Calculated properties

* GeSe in non-crystalline form, reaction Ge-Ge + H2O → Ge-OH + H-Ge of one molecule with one Ge-Ge bond, at one 2.65 Å bond picked for a low transition state, with the attacked Ge bonded to 2 Se and 2 Ge, and the leaving Ge to 2 Se and 2 Ge at angles of 99°, 108° and 140° to the bond, with the molecule beside it, before it reacts: r2SCAN+rVV10 (remark: a learned potential made the glass) Bader charge on the attacked Ge atom 0.47 e, Bader effective charge of the departing Ge atom 0.40 e, partial charge (Bader) on the molecule's O -1.27 e, Bader charge on the transferred H atom 0.60 e
* GeO2 in non-crystalline form, reaction Ge-O + HCl → Ge-Cl + H-O of one molecule with one Ge-O bond, transition state for one 1.75 Å Ge–O bond chosen for a low TS energy, attacked Ge bonded to 4 O, leaving O bonded to 2 Ge with a bond angle of 119°: r2SCAN+rVV10 (remark: a learned potential made the glass; other bonds change too; the highest of 3 saddles; a higher saddle may lie on the way) Bader charge on the attacked Ge atom 2.50 e, Bader effective charge of the departing O atom -1.25 e, partial charge (Bader) on the molecule's Cl -0.44 e, Bader charge on the transferred H atom 0.46 e